First-principles data

Crystal & Symmetry & System & Functional & Remark & Result \\
\hline
Cu3Au-type InPt$_{3}$ & - & crystal structure from r2SCAN & HSE06 + Boltzmann transport with a constant mean free path & the same calculation in r2SCAN missed its lab check & n$_{H}$(295 K) from the magnitude of the mean Hall coefficient 2.17 ×10²² cm⁻³; Hall mobility at 295 K normalized to a 1 nm mean free path 2.83 cm²/(V s) \\
Al(CH$_{3}$)Cl$_{2}$ on Cu(111) & - & - & rev-vdW-DF2 & this method missed its lab check & adsorbate binding energy (negative = attractive) -1.21 eV; formation energy taking Al(s), CH$_{4}$(g), HCl(g) and H$_{2}$(g) as the reference states -2.74 eV \\
β-Si$_{3}$N$_{4}$ & No. 176 & B$_{\mathrm{Si}}$-B$_{\mathrm{Si}}$, charge -1, spin 1/2, about Cs symmetry, nucleus: B with 4 N at 1.56 to 1.73 Å, part of the defect, 1.73 Å from the atom with the most spin & r2SCAN on HSE06 geometries & in a test radical the isotropic part was over 25% off the all-electron value & a$_{iso}$(¹¹B) -19.1 MHz; dipolar hyperfine coupling T of ¹¹B (A∥ = a$_{iso}$ + 2T) 1.62 MHz \\
Si(001)-(2×1) with all other surface sites capped by H & - & reaction GeCl4(g) → GeCl3* + Cl* (dissociative adsorption; GeCl3 goes to the Ge atom and Cl to the Si atom) at the two atoms of one dimer (bare Si and bare Ge), 2.36 nm² slab cell & transition-state theory on rev-vdW-DF2//r2SCAN+rVV10 & r2SCAN+rVV10 missed its lab check on barriers & log10 of the reaction rate per free site in s⁻¹ from the gas at 1 Torr and 400 °C 3.7; log10 of the reaction rate per free site in s⁻¹ from the gas at 1 Torr and 600 °C 3.3; log10 of the reaction rate per free site in s⁻¹ from the gas at 1 Torr and 800 °C 3.1; log10 of the reaction rate per free site in s⁻¹ from the gas at 1 Torr and 1000 °C 3.0; log10 of the rate constant in s⁻¹ from the adsorbed state at 400 °C 11.8; log10 of the rate constant in s⁻¹ from the adsorbed state at 600 °C 11.9 \\
α-cristobalite SiO$_{2}$(101) surface with 4.9 single silanol groups per nm² & - & surface Si atom (bonded to 3 O, and to N of the adsorbate; 1.4 Å below the adsorbate-free surface's top heavy atom) beside the adsorbed product of the step OH* + aniline → NHPh* + H2O, θ = 0.61 nm⁻² & r2SCAN ΔSCF on r2SCAN+rVV10 geometries & its lab check passed, but had no case like this; the product may have lower forms & BE(Si 2p3/2) relative to E$_{vac}$ of the surface prior to adsorption (single-line experimental calibration) 108.25 eV; Si 2p3/2 chemical shift referenced to the substrate's own Si 2p3/2 line -0.39 eV; initial-state part of BE(Si 2p3/2) − BE(substrate Si 2p3/2) -0.18 eV; core-hole screening contribution to the Si 2p3/2 BE shift relative to the substrate signal -0.21 eV \\
electron-attachment-induced fragmentation of vapor-phase RuF2Cl into RuF2⁻ and neutral Cl & - & - & r2SCAN-D4//ωB97X-D3(BJ) & not checked against measurements & minimum energy thermochemically required for the reaction at 0 K 0.88 eV \\
CaBe2Ge2 & P4/nmm & r2SCAN structure & PBEsol + Boltzmann transport with a constant mean free path & the same calculation in r2SCAN missed its lab check; so anisotropic that a polycrystal's value can lie far from the mean & n$_{H}$(295 K) from the magnitude of the mean Hall coefficient 1.41 ×10²² cm⁻³; Hall mobility at 295 K normalized to a 1 nm mean free path 2.14 cm²/(V s) \\
N on O's site in amorphous InGaZnO4 (cooled at 3 K/ps) & - & at an O site originally bonded to Ga at 1.85 Å, Zn at 1.97 Å, Zn at 2.14 Å, In at 2.21 Å & HISS & a learned potential made the glass; not checked against measurements, and a related check on crystals missed; a single hole may be bound too weakly; one site in one model & (0/−1) level's depth below the conduction band minimum 1.27 eV; (0/−1) level relative to the valence band maximum 2.19 eV \\